HISS run on GaIn6P2As5 (R3m) finished: computed band gap = 0.8 eV
PBEsol run on ordered Ga₀.₅Al₀.₅BAsP (Pm, no. 6) (remark: doubtful: the gap is so narrow that the bands may be crossed or inverted) finished: computed band gap = 0.1 eV
HSE06 run on AgCl₅Na₄ (R3̄m, no. 166) finished: computed band gap = 4.5 eV
HSE12 run on CGe₇ (Amm2, no. 38), +1.6% biaxial strain in the (001) plane finished: computed band gap = 0.0 eV
r²SCAN+D4 run on RbMgTlF4 (I4mm), -1.2% biaxial strain in the (001) plane finished: computed band gap = 4.6 eV
HISS+SOC run on Cu₂HfSc (I4/mmm, no. 139) finished: computed band gap = 0.0 eV
HSE06 run on Mg9InSn2 (P4/mmm) finished: computed band gap = 0.0 eV
rVV10 run on S₄Te₂Zr₃ (P3m1, no. 156), -3% biaxial strain in the (0001) plane finished: computed band gap = 0.0 eV